DFT results

According to GGA-PBE, a nanosheet of WReS2Se2 has a calculated band gap of 0.00 eV.

At the DFT-LDA level, the W-Mo compound WMo (space group Cmmm, #65) ((001) plane strained biaxially by -2%) shows a calculated band gap of 0.00 eV.

According to r²SCAN, TiO2 (anatase) (uniaxially strained by -2.25% along [001], zero transverse strain) has a calculated band gap of 2.47 eV. Experimentally, unstrained TiO2 (anatase, I41/amd) has a band gap of 3.2 eV.

According to GW (G0W0 from PBE), WO3 (space group Pm-3m) (+0.8% biaxial strain in the (110) plane) has a calculated band gap of 1.09 eV. Experiment gives unstrained WO3 (phase not stated) a band gap of 2.6 eV (direct).

According to vdW-DF-cx, Mo3WSe3S3Te2 (space group Pm, #6) ((001) plane strained biaxially by +1.5%) has a calculated band gap of 0.37 eV.

At the GGA-PBE level, paraelectric LiNbO3 (space group R-3c) shows a calculated band gap of 2.68 eV. In the lab, LiNbO3 (phase not stated) shows a band gap of 4.19 eV (6 K, indirect, optical absorption).

At the PBE0@PBE level, GeIn3SbSe7 (space group P3m1) shows a calculated band gap of 1.05 eV.

According to GLLB-SC, Pb2ZrHfO6 (space group R3m) (+0.8% uniaxial strain along [0001]) has a calculated band gap of 5.33 eV.